According to HSE, a Si_3≡C• defect near the interface of SiO2 on the polar faces of 4H-SiC (0.8 Å into the 4H-SiC from interface 2, the C face, (000-1), of 4H-SiC against SiO2, total charge +1, reaction: C-H → bare C + H in a nearby bond) (remark: one path at one site in one model; the bonds that change differ from those named; this method missed its lab check) has an energy of the transition state relative to the neutral passivated site alone and a hole at the valence edge of 4H-SiC of 3.19 eV and an energy of the final state relative to the neutral passivated site alone and a hole at the valence edge of 4H-SiC of 2.16 eV.